First-principles data

crystal & case & theory & remark & overall reaction energy, separated reactants to separated products [eV] \\
\hline
pristine C54-TiSi2(001) & reaction [C2H5O]* + Hf(NMe2)4 → NMe2* + [C2H5O]Hf(NMe2)3 (Hf(NMe2)4 = tetrakis(dimethylamido)hafnium) at a full inhibitor layer of ethanol (bound by EtOH → C2H5O* + H*; 5.1 per nm²), 1.57 nm² cell & r²SCAN+rVV10 & not checked against measurements; a surface atom is drawn up, over an unknown barrier; the slab has a lower form & 0.13 \\